Computed values

SnAu₂Sc₂(211) surface [P4/mbm] / r²SCAN / γ_surf 1.17 J/m²
PtNiLa₃(100) surface [P2₁/m], spin polarization neglected / r²SCAN / γ_surf 0.62 J/m²